DFT results

Q: What does PBE give for v(N)^{0} (next to 3 Sc and 3 Y) in YSc2InN4 (R3m) (vs. pure elements, 32 atoms/cell)?
A: The formation energy E_f is 3.66 eV.

Task: estimate the r2SCAN result for a neutral N interstitial in SrGe2 (P-3m1) (27-atom cell, Sr-rich) (remark: doubtful: it includes the strain energy of another functional's geometry).
Answer: formation energy E_f 0.57 eV